Computed values

hafnon (hafnium silicate), hydrogen–titanium defect pair (H_{i}–Ti_{Hf}), charge +1, atom: O with 1 H at 0.99 Å, 1 Si at 1.71 Å, 1 Ti at 2.30 Å and 1 Hf at 2.46 Å, 1.0 Å from the defect
functional: HSE06 ΔSCF on r2SCAN geometries
remark: such values missed their lab check
O 1s core-level binding energy shift from the defect-free crystal: 2.64 eV

Mg_In defect near the interface between amorphous HfO2 and the amorphous In3GaZn2O8 beneath it, distance to interface 2 = 1.1 Å, in a-In3GaZn2O8, O coordination number 6
functional: DFT (r2SCAN)
remark: one site in one model; the glass itself may hold the carrier; involves a charge at which the stack's own anions bond to each other; not converged with the cell's size; the same calculation in HSE06 missed its lab check
(+1/-1) charge transition level above the VBM of amorphous In3GaZn2O8: 0.42 eV

the reaction SiIN(CH3)2* → SiN(CH3)2* + I* on Si/Ti-terminated Ti5Si3(0001)
functional: rev-vdW-DF2
remark: the program warned about an electronic state
stretched Si-I bond length in the TS geometry (bond breaking): 4.93 Å
abs(ν_imag) at the TS, rigid slab: 41 cm-1
Bader charge on the adsorbate in the transition state (net): -1.08 e
zero-point vibrational energy correction to the forward reaction barrier: -0.01 eV

amorphous indium zinc oxide with an atomic In:Zn ratio of 1:1, O atom (bonded to 3 In and 1 Zn; 3.94 Å from the defect) at interstitial H (charge -1; as a hydroxyl; nearest metals In at 2.5 Å, In at 2.5 Å, In at 2.7 Å, Zn at 2.8 Å and In at 2.9 Å)
functional: DFT (r2SCAN)
remark: not checked against measurements; a learned potential made the glass; it may ionize in a larger cell; metals trap two of the electrons, and in HSE06 such forms are almost never as stable as charge +1; without the cell's charged background, about 0.2 eV higher per unit of positive charge; with the core hole its sign may differ
initial-state O 1s binding energy relative to the average for oxygen in the defect-free film: 0.17 eV
O 1s binding energy shift in the initial-state approximation, relative to the same atom without the defect: -0.16 eV

amorphous InGaZnO_x (In/Ga/Zn molar ratio 1/2/1), Zn atom (neighbours O at 1.85, 1.86 and 1.89 Å; nearest metal Ga at 2.99 Å; 2.54 Å from the defect) at an O vacancy (charge +2; the missing O was bonded to 2 In, 1 Ga and 1 Zn; nearest metals In at 2.3 Å, In at 2.5 Å, Ga at 2.5 Å, Zn at 2.5 Å and In at 3.3 Å)
functional: DFT (r2SCAN)
remark: not checked against measurements; a learned potential made the glass; without the cell's charged background, about 0.2 eV higher per unit of positive charge; with the core hole its sign may differ
initial-state Zn 1s binding energy relative to the average for zinc in the defect-free film: 1.06 eV
Zn 1s binding energy shift in the initial-state approximation, relative to the same atom without the defect: 1.21 eV

amorphous gallium zinc oxide with an atomic Ga:Zn ratio of 1:1, O atom (neighbours Ga at 1.80 Å (which has 4 O), Zn at 1.91 Å (4 O), Zn at 1.95 Å (5 O)), pristine, quenched model 6
functional: DFT (r2SCAN)
remark: not checked against measurements; a learned potential made the glass
initial-state O 1s binding energy relative to the average for oxygen in the defect-free film: -0.51 eV

amorphous InGaZnO4 slab bearing 6.9 OH per square nanometer of surface, band of the O-H stretch of weakly hydrogen-bonded OH bonded to Ga and W (one mode per cell) at the reacting site after the step O-WF5* + H2O → O-WF4(OH)* + HF (earlier: WF6 binds at O-H and loses F as HF), supercell cross-section 1.2 nm²
functional: DFT-PBEsol
remark: not checked against measurements; one small patch, and a learned potential made the glass; the product may have lower forms; rough, from few k-points
integrated IR absorption intensity per cell, summed over both in-plane polarisations: 42 km/mol

uncovered (100) face of copper, Cl atom (in ClH2Si; bonded to Si) of the adsorbed product of the step SiH2Cl2 → SiH2Cl* + Cl*, adsorbed at a surface density of 0.99 × 10¹⁴ per cm²
functional: r2SCAN ΔSCF on r2SCAN+rVV10 geometries
remark: not checked against measurements; the product may have lower forms
ΔBE(Cl 2p3/2) vs. Cl bonded to Si in SiH2Cl2(g) (adsorbate-free surface work function Φ added): -2.85 eV
Cl 2p3/2 BE shift, initial-state part (adsorbate-free surface WF added, reference: Cl bonded to Si in gas-phase SiH2Cl2): -0.27 eV
Cl 2p3/2 BE shift due to final-state effects, referenced to Cl bound to Si in SiH2Cl2 vapor (WF of the adsorbate-free surface added to the BE): -2.58 eV

gaseous α-terpinene, name: 1-isopropyl-4-methyl-1,3-cyclohexadiene
functional: G0W0@ωB97X-D3(BJ)//ωB97X-D3(BJ)
binding energy of the occupied level numbered 7 from the HOMO, degenerate sets counted once: 12.6 eV
binding energy of the occupied level numbered 8 from the HOMO, degenerate sets counted once: 12.9 eV
binding energy of the occupied level numbered 9 from the HOMO, degenerate sets counted once: 13.6 eV
binding energy of the occupied level numbered 10 from the HOMO, degenerate sets counted once: 13.6 eV
binding energy of the occupied level numbered 11 from the HOMO, degenerate sets counted once: 14.1 eV
binding energy of the occupied level numbered 12 from the HOMO, degenerate sets counted once: 14.6 eV

S-treated OSi2≡Si dangling bond near the interface of the HfO2/SiO2 bilayer on Si(001), in the silicon, 0.6 Å away from interface 1 with SiO2, top (001) face
functional: HISS
remark: one site in one model; the site was built around H, so may be tight; a lower structure may be missing; the passivant also bonds to other atoms; its rebonding leaves an atom further out short of a bond; not checked against measurements
passivation reaction energy (negative if exothermic) exchanging atoms with orthorhombic S8 (Fermi level at mid-gap of Si): -0.76 eV
reaction energy of passivation by H2S with H2 released (negative if exothermic), EF at mid-gap of Si: -0.26 eV

a-Si:H with 10 at.% H (H12Si108 model), one Kr atom, deepest energy well in a single cell, centered 2.48 Å from the closest atom of the undisturbed matrix, with a closest contact of 2.69 Å between Kr and H
functional: PBE0-D3(BJ) on r2SCAN+rVV10 geometries
remark: not checked against measurements; a learned potential made the glass
solution energy (relative to the free gas, negative if bound): -0.19 eV

monoclinic hafnium oxide, sulfur–magnesium defect pair (S_{O}–Mg_{Hf}), charge -2, on the O site with 3 Hf at 2.04 to 2.14 Å, atom: Mg with 5 O at 1.96 to 2.40 Å and 1 S at 2.32 Å, part of the defect
functional: PBEsol ΔSCF on r2SCAN geometries
remark: such values missed their lab check, which had only other elements; the frozen core may make Mg's shifts 10 to 20% too large
Mg 2p BE shift referenced to the magnesium-on-hafnium defect with charge -2: -0.52 eV

a-La2Si2O7, one Kr atom, deepest energy well in a single cell, centered 1.35 Å from the closest atom of the undisturbed matrix, with a closest contact of 3.02 Å between Kr and O
functional: r2SCAN on r2SCAN+rVV10 geometries
remark: not checked against measurements; a learned potential made the glass; bonds of the glass change; counted from a lower form of the glass
solution energy (relative to the free gas, negative if bound): 0.72 eV

rutile GeO2 in P42/mnm, Mo on Ge's site, net spin 2 μB at charge 0 and 3 μB at charge -1
functional: DD-r2SCAN
remark: such values missed their lab check
PL band width W(0 K) for hole capture by the -1 state: 0.65 eV

cassiterite (tin dioxide), zinc–fluorine defect pair (Zn_{Sn}–F_{O}), charge 0, spin 1/2, about Cs symmetry, nucleus: Sn with 6 O at 2.01 to 2.14 Å, 2.14 Å from the atom with the most spin
functional: PBEsol on HSE06 geometries
local spin population from Voronoi analysis: -0.005 electrons

Mn/Ir(100), single adatom at a close-packed step
functional: transition-state theory on r2SCAN+rVV10
remark: this method missed its lab check on barriers
ledge-diffusion hop rate per path along the step bottom at 25 °C: 1500 s⁻¹
ledge-diffusion hop rate per path along the step bottom at 100 °C: 120000 s⁻¹
ledge-diffusion hop rate per path along the step bottom at 250 °C: 1.8e+07 s⁻¹
ledge-diffusion hop rate per path along the step bottom at 400 °C: 2.9e+08 s⁻¹

gas-phase dissociative ionization e⁻ + SnMe3(NiPr2) → SnMe2(NiPr2) + CH3⁺ + 2 e⁻
functional: B2GP-PLYP-D3(BJ)//ωB97X-D3(BJ)
remark: not checked against measurements
Eth (thermochemical, 0 K): 12.53 eV

substitutional Al on the Sn site in freestanding SnO monolayer
functional: rev-vdW-DF2
remark: the same atoms are lower as another defect; such values missed their lab check
E(-/0) - E_VBM: 2.40 eV
E_CBM - E(-/0): 0.64 eV
(0/-1) charge transition level relative to the vacuum level: -3.18 eV

silicon (Si) in #227, interstitial platinum atom at a 90° Shockley partial dislocation, Burgers vector 1/6⟨112⟩, line along ⟨110⟩, glide plane (111), core structure: glide set, with the single-period reconstruction, one defect per 15.4 Å of line
functional: DFT (r2SCAN)
shortest bond length of Pt at the dislocation core in the 0 charge state: 2.34 Å
net atomic charge of Pt at the dislocation core from Löwdin population analysis, charge state 0: 0.35 e
core-centre distance of the minimum-energy site, charge 0: 2.1 Å
excess Voronoi volume of its most stable site in the clean dislocation core, for charge state 0: 2.7 %

cyclo[C(CH3)CH2CH2CH2CH2]* splitting into cyclo[C(CH3)CH2CH2CH2CH]* and H* on Si-terminated HfSi(210) (lattice axes b < c < a)
functional: r2SCAN+rVV10//rev-vdW-DF2
remark: not checked against measurements
ΔE of reaction with adsorbates at infinite separation: 0.01 eV

interstitial Sc in amorphous La2O3, q = +3, cell-to-cell mean
functional: HSE06 on r2SCAN geometries
remark: not checked against measurements; a learned potential made the glass; a saddle is unconfirmed; a lower path may be missing; the glass settles at the lowest site, which raises the barrier
effective migration barrier over 10 Å, measured from the lowest site: 8.46 eV

N/Al(100) with 18.9 N atoms nm⁻² adsorbed on the originally clean surface, removal of one surface atom as Al(g), 1.27 nm^2 surface supercell
functional: RPBE//r2SCAN+rVV10
remark: not checked against measurements; a rebuilt layer, which a real surface needn't reach; an upper bound
lowest removal energy found among the sites, with any ligands supplied by the surface: 3.30 eV

ordered Hf0.5Zr0.5O2 in #7, tungsten–aluminum defect pair (W_{Hf}–Al_{Hf}), polar orthorhombic phase, Hf and Zr in alternate (001) planes, charge -2, spin 3/2, about C1 symmetry, nucleus: W with 6 O at 2.07 to 2.17 Å, part of the defect and with the most spin
functional: hybrid DFT (HSE06)
remark: transition-metal guests' couplings missed their lab check; much of the isotropic part may be the PAW potential's error; the PAW potential made test molecules' isotropic parts too large; the orbital term is left out, and may be large; the isotropic part lacks core polarization; in a test radical the isotropic part was over 25% off the all-electron value
A_iso(¹⁸³W): -142 MHz

the reaction Ni(tmeda)Cl* + Al(CH3)2Cl2* → Ni(tmeda)(CH3)Cl* + Al(CH3)Cl2* on Al-terminated Ni2Al3(10-11), tmeda: tetramethylethylenediamine
functional: r2SCAN+rVV10//rev-vdW-DF2
remark: the same calculation in rev-vdW-DF2 missed its lab check; the barrier may be far too high, as the path may not begin at the reactant's lowest pose; further bonds break past the saddle
reaction barrier referenced to the separately adsorbed reactants: 1.74 eV

bixbyite Y2O3(111) ALD starting surface with 3.1 bridging hydroxyls (OH) per nm², reaction OH* + aniline → NHPh* + H2O (surface group's replacement), periodic surface cell, 1.94 nm²
functional: RPBE//r2SCAN+rVV10
remark: not checked against measurements; a higher saddle may lie on the way; the path ends above the lowest product, and the step's own rise may be far lower; the product isn't quite the equation's
overall reaction barrier, maximum energy rise from any state to a subsequent state, including product desorption: 1.49 eV

V_O–S complex near the o-Hf0.5Zr0.5O2(100)/a-SiO2 interface, d = 0.3 Å from interface 1, in the o-Hf0.5Zr0.5O2 region
functional: TASK
remark: one site in one model; a metastable level in HSE06; includes a wider rearrangement of the stack; the same calculation in HSE06 missed its lab check
CTL (+3/+2) relative to the o-Hf0.5Zr0.5O2 VBM: 0.57 eV

initially bare TiN(100), then modified (N replaced by 3 Cl: 2.8 per nm²), recoil ejection of TiCl from the surface, kick along the outward normal to the group TiCl as a whole with ligands that it shared with its neighbours, which has 1 Ti-N, 3 Ti-Cl and 1 Cl-Ti bonds to the surface and whose Ti lies 0.48 Å below the highest atom, 0.71 nm² cell at 0 K, one trajectory after a recoil of 10.74 eV
functional: r2SCAN molecular dynamics
backward pull on the TiCl unit 10.28 fs into the trajectory: 2.75 eV/Å
backward pull on the TiCl unit 21.52 fs into the trajectory: 1.50 eV/Å
backward pull on the TiCl unit 32.94 fs into the trajectory: 1.69 eV/Å
backward pull on the TiCl unit 46.29 fs into the trajectory: 2.18 eV/Å
backward pull on the TiCl unit 59.53 fs into the trajectory: 2.20 eV/Å
backward pull on the TiCl unit 74.53 fs into the trajectory: 2.35 eV/Å

amorphous In-Ga-Zn oxide (In:Ga:Zn = 1:3:6), Zn atom (bonded to 4 O; 3.97 Å from the defect) at an O vacancy (charge 0; the missing O was bonded to 1 Ga and 2 Zn; nearest metals Zn at 1.3 Å, Ga at 1.6 Å, Ga at 2.8 Å, Zn at 2.9 Å and Zn at 3.4 Å)
functional: DFT (r2SCAN)
remark: such values missed their lab check; a learned potential made the glass
⁶⁷Zn C_Q: 46.8 MHz
quadrupolar asymmetry: 0.27

Sb-doped diamond (Fd-3m) with [Sb] = 1.4×10²¹ cm⁻³ (0.781 at.% on C sites), periodically repeated neutral dopants, lattice constants fixed at the undoped r2SCAN values, no SOC
functional: DFT (r2SCAN)
remark: not checked against measurements
number of free electrons per dopant atom: 1

monoclinic zirconia, scandium–chlorine defect pair (Sc_{Zr}–Cl_{O}), charge-state-specific ground-state geometry
functional: DFT (r2SCAN)
remark: not checked against measurements
minimum eigenvalue of the elastic dipole tensor P(q = +2), electron chemical potential at the VBM (positive for a defect that expands the host): 5.1 eV
intermediate principal value of the elastic dipole tensor (positive = expansive) for charge state +2, Fermi level at the VBM: 6.8 eV
largest principal value of the elastic dipole tensor in charge state +2 with the Fermi level at the VBM (positive for lattice expansion): 12.2 eV

adsorbed CH3N(CH)CHCH on Co/Si-terminated CoSi2(110)
functional: rev-vdW-DF2
net QTAIM charge on the adsorbate: -1.36 e
work function shift on adsorption at 1 adsorbate per 1.21 nm²: -1.09 eV
highest unscaled harmonic adsorbate frequency ω_max: 3065 cm-1

heteroepitaxial Si0.5Ge0.5 on Si(001) constrained to the substrate's in-plane lattice constant, Si vacancy (charge 0; 4.9 Å into the Si0.5Ge0.5 from the interface; nearest its centre are Si at 2.0 Å, Si at 2.0 Å and Ge at 2.1 Å) in a stack
functional: PBEsol on HSE06 geometries
remark: atoms' shifts narrowly missed their lab check; one small model of the interface
defect-induced ΔEB(Ge 2p) (initial state, averaged over 3 atoms 3.9 Å from the defect center): -0.07 eV
defect-induced initial-state ΔEB(Si 2p) for one atom at a distance of 3.9 Å from the defect center: -0.06 eV
defect-induced ΔEB(Si 2p) (initial state, averaged over 2 atoms 4.0 Å from the defect center): -0.10 eV
defect-induced initial-state ΔEB(Ge 2p) for one atom at a distance of 4.0 Å from the defect center: -0.09 eV
defect-induced initial-state ΔEB(Si 2p) for one atom at a distance of 4.4 Å from the defect center: 0.00 eV